Simulation summary

monoclinic HfO2(001) (aminated, bridging NH2: 3.8 nm⁻², bridging OH: 3.8 nm⁻²), reaction O-H* + Ru(tmm)(CO)3 → O-Ru(CO)3(tmm·H)* (Ru(tmm)(CO)3 = tricarbonyl(trimethylenemethane)ruthenium), 1.06 nm² cell, gas at 10 Pa by transition-state theory on HSE06-D3(BJ)//r²SCAN+rVV10 (remark: r2SCAN+rVV10 missed its lab check on sticking probabilities; a lower path may exist; a lower, reacted state exists; crowded by its periodic images; the slab has a lower form; with estimated vibrations) → log10 of the rate constant from the adsorbed state in s⁻¹ at 250 °C -10.8
bare Co(0001) slab, reaction [C2H5O]* + MoCl5 → Cl* + [C2H5O]MoCl4* at a full inhibitor layer of ethanol (bound by EtOH → C2H5O* + ½ H2; 5.4 per nm²), 1.47 nm² cell, gas at 10 Pa by transition-state theory on r²SCAN+rVV10 (remark: not checked against measurements; from a constrained structure, not a true saddle; the adsorbed precursor is ionized, so this holds only at about one per cell; the rate leaves out the wait in a deeper state, so may be far too fast; the top may be a constrained point on the way into the layer; with estimated vibrations) → log₁₀ of the Arrhenius prefactor for the surface reaction starting from the adsorbed state, in s⁻¹, at 400 °C 12.2, log10 of the rate constant from the adsorbed state in s⁻¹ at 400 °C 8.8
bare Mo(110), reaction [C6H5N]H* + Ta(NtBu)(NMe2)3 → [C6H5N]Ta(NtBu)(NMe2)2* + HNMe2 (Ta(NtBu)(NMe2)3 = (tert-butylimido)tris(dimethylamido)tantalum) at a full inhibitor layer of aniline (bound by aniline → C6H6N* + ½ H2; 2.6 per nm²), 1.54 nm² cell, gas at 10 Pa by transition-state theory on optB88-vdW//r²SCAN+rVV10 (remark: not checked against measurements; with estimated vibrations) → log10 of the net turnover frequency in s⁻¹ at 150 °C, neglecting competing reactions -10.8, log10 of the net turnover frequency in s⁻¹ at 250 °C, neglecting competing reactions -10.0, log10 of the net turnover frequency in s⁻¹ at 350 °C, neglecting competing reactions -9.4
bare W(110), reaction Mo(NMe2)4 → C8H23MoN4* + H* (by C-H scission; Mo(NMe2)4 = tetrakis(dimethylamido)molybdenum) at a full inhibitor layer of aniline (bound by aniline → C6H6N* + ½ H2; 2.7 per nm²), less one molecule per cell,, 1.48 nm² cell, gas at 10 Pa by transition-state theory on rev-vdW-DF2//r²SCAN+rVV10 (remark: not checked against measurements; an unconfirmed saddle; assumes that the H is carried off; its electronic state is in doubt; with estimated vibrations) → log10 of the net turnover frequency in s⁻¹ at 150 °C, neglecting competing reactions -3.6, log10 of the net turnover frequency in s⁻¹ at 250 °C, neglecting competing reactions -4.1, log10 of the net turnover frequency in s⁻¹ at 350 °C, neglecting competing reactions -4.4
amorphous SiO2 film surface with an areal OH density of 4.1/nm², reaction O-H* + TiI4 → O-TiI3* + HI at a full inhibitor layer of (dimethylamino)trimethylsilane (bound by SiMe3(NMe2) + H* → SiC3H9* + C2H7N; 2.8 per nm²), 1.45 nm² cell, gas at 10 Pa by transition-state theory on optB88-vdW//r²SCAN+rVV10 (remark: not checked against measurements; one patch of a glass that a learned potential made; the slab has a lower form; with estimated vibrations) → log10 of the net turnover frequency in s⁻¹ at 250 °C, neglecting competing reactions -19.6, log10 of the net turnover frequency in s⁻¹ at 400 °C, neglecting competing reactions -15.7, log10 of the net turnover frequency in s⁻¹ at 550 °C, neglecting competing reactions -13.2
amorphous Al2O3 film surface with an areal OH density of 7.2/nm², reaction Mo(CO)6 → Mo(CO)5* + CO at a full inhibitor layer of trimethoxy(phenyl)silane (bound by SiPh(OMe)3 + H* → SiC8H11O2* + CH4O; 1.8 per nm²), less one molecule per cell,, 1.11 nm² cell, gas at 10 Pa by transition-state theory on optB88-vdW//r²SCAN+rVV10 (remark: not checked against measurements; one patch of a glass that a learned potential made; the slab has a lower form; with estimated vibrations) → Arrhenius activation energy of the reaction from the adsorbed state at 250 °C 1.23 eV, log10 of the rate constant from the adsorbed state in s⁻¹ at 250 °C 1.3, log10 k_r (reverse reaction, k_r in s⁻¹) at 250 °C 7.9, base-10 logarithm of the reactive sticking coefficient, 250 °C -6.9
bare Ir(111), tricarbonyl(trimethylenemethane)ruthenium adsorbed on a full inhibitor layer of aniline (bound by aniline → aniline*; 1.3 per nm²), less one molecule per cell,, 1.59 nm² cell, gas at 10 Pa by transition-state theory on r²SCAN+rVV10 (remark: not checked against measurements; with estimated vibrations) → base-10 logarithm of the equilibrium fractional coverage of the intact adsorbate at 250 °C, without reactions 0.0
(110)-oriented silicon terminated with one hydrogen per topmost surface atom, MoCl5 adsorbed, 1.25 nm² cell by transition-state theory on rev-vdW-DF2//r²SCAN+rVV10 (remark: not checked against measurements) → decadic logarithm of the molecular desorption rate constant in s⁻¹ at 150 °C 12.3
bare cubic TaN(100), distorted, reaction Ru(chd)(CO)3 → RuC9H8O3* (in which its C bonds to the surface's N; Ru(chd)(CO)3 = tricarbonyl(1,3-cyclohexadiene)ruthenium), 1.54 nm² cell, gas at 10 Pa by transition-state theory on rev-vdW-DF2//r²SCAN+rVV10 (remark: this method missed its lab check on sticking probabilities; a structure isn't fully relaxed; its electronic state is in doubt; the ideal slab's distortion is peculiar to this cell; with estimated vibrations) → log10 of the rate constant from the adsorbed state in s⁻¹ at 250 °C 1.5
NiSi(010) without adsorbates, in the Pnma convention that takes b as the shortest axis, reaction Ru(EtCp)2 → C14H17Ru* + H* (by C-H scission; Ru(EtCp)2 = bis(ethylcyclopentadienyl)ruthenium) at a full inhibitor layer of butanethiol (bound by BuSH → C4H9S* + H*; 4.4 per nm²), 1.13 nm² cell, gas at 10 Pa by transition-state theory on r²SCAN+rVV10 (remark: not checked against measurements; a surface atom is drawn up, over an unknown barrier; from a constrained structure, not a true saddle; the final products' energy is unknown; the slab has a lower form; with estimated vibrations) → log10 of the net turnover frequency in s⁻¹ at 150 °C, neglecting competing reactions -43.5, log10 of the net turnover frequency in s⁻¹ at 250 °C, neglecting competing reactions -35.4, log10 of the net turnover frequency in s⁻¹ at 350 °C, neglecting competing reactions -29.9
clean (100) surface of TiN, reaction AlHMe2 → C2H6Al* + H* (by C-H scission, on the surface's metal atoms; AlHMe2 = hydridodimethylaluminium) at a full inhibitor layer of butanethiol (bound by BuSH → C4H9S* + ½ H2; 5.6 per nm²), less one molecule per cell,, 1.78 nm² cell, gas at 10 Pa by transition-state theory on rev-vdW-DF2//r²SCAN+rVV10 (remark: not checked against measurements; from a constrained structure, not a true saddle; other bonds change too; the inhibitors move aside, over an unknown barrier; the reference layer relaxed to a lower form; with estimated vibrations) → log10 k_r (reverse reaction, k_r in s⁻¹) at 250 °C 12.2
bare Ru(0001) slab, tetrakis(ethylmethylamido)hafnium adsorbed on a full inhibitor layer of pyridine (bound by pyridine → pyridine*; 2.5 per nm²), 1.57 nm² cell, gas at 10 Pa by transition-state theory on optB88-vdW//r²SCAN+rVV10 (remark: not checked against measurements; with estimated vibrations) → base-10 logarithm of the equilibrium fractional coverage of the intact adsorbate at 250 °C, without reactions -6.4
bare Cu(111) slab, bis(ethylcyclopentadienyl)ruthenium adsorbed on a full inhibitor layer of 1,2,4-triazole (bound by triazole → C2H2N3* + ½ H2; 5.4 per nm²), less one molecule per cell,, 1.48 nm² cell by optB88-vdW//r²SCAN+rVV10 (remark: not checked against measurements) → energy of molecular adsorption, with negative values meaning bound -0.94 eV
Cu2O(100) with 5.6 bridging OH per nm² (a model of copper's native oxide), carrying the product of O-H* + Mo(NMe2)4 → O-Mo(NMe2)3* + HNMe2, H2 adsorbed, 1.43 nm² cell by optB88-vdW//r²SCAN+rVV10 (remark: not checked against measurements) → energy of molecular adsorption, with negative values meaning bound -0.04 eV
m-ZrO2(-111) hydroxylated with 4.5 bridging OH nm⁻², reaction O-H* + Ru(cymene)(chd) → O-Ru(chd)(cymene·H)* (Ru(cymene)(chd) = (1,3-cyclohexadiene)(p-cymene)ruthenium), 1.33 nm² cell by r²SCAN+rVV10 (remark: not checked against measurements) → ΔE_r for forming the adsorbed products from the non-interacting reactants 0.08 eV
amorphous WO3 slab with a surface OH density of 4.1 per nm², modeling the native oxide on tungsten, reaction C5H13O3Si* + H2O → C5H14O3Si + OH* at a full inhibitor layer of trimethoxy(propyl)silane (bound by Si(nPr)(OMe)3 + H* → SiC5H13O2* + CH4O; 2.0 per nm²), 1.46 nm² cell, gas at 10 Pa by transition-state theory on optB88-vdW//r²SCAN+rVV10 (remark: r2SCAN+rVV10 missed its lab check on layers' densities and losses; a higher saddle may lie on the way; one patch of a glass that a learned potential made; with estimated vibrations) → log10 of the rate constant from the adsorbed state in s⁻¹ at 250 °C -2.1